Calculated properties

Within DFT (r2SCAN), ordered Sn0.25Si0.75C in Cm is found to have a mean nearest-neighbour (NN) distance of carbon for a coordination number of 4 of 1.856 Å.

Within DFT (PBEsol), Pb2Si2GeC3 in Fmm2 is found to have a mean nearest-neighbour (NN) distance of carbon for a coordination number of 4 of 2.158 Å.

SiC in Imm2 was studied in DFT (LDA), where its mean nearest-neighbour (NN) distance of carbon for a coordination number of 4 equals 1.821 Å.

Within DFT (PBEsol), Pb2Si2Ge3C in Fmm2 is found to have a mean nearest-neighbour (NN) distance of carbon for a coordination number of 4 of 2.122 Å.

Within DFT (PBE), CSi3 in P2/m is found to have a mean nearest-neighbour (NN) distance of carbon for a coordination number of 4 of 1.910 Å.

Within DFT (PBEsol), SiCO4 in C2221 is found to have a mean nearest-neighbour (NN) distance of carbon for a coordination number of 4 of 1.383 Å.

ordered Si2Ge0.5Sn0.5C in Cm was studied in DFT (PBE), where its mean nearest-neighbour (NN) distance of carbon for a coordination number of 4 equals 2.131 Å.

Si2GeC in I212121 was studied in DFT (PBEsol), where its mean nearest-neighbour (NN) distance of carbon for a coordination number of 4 equals 1.980 Å.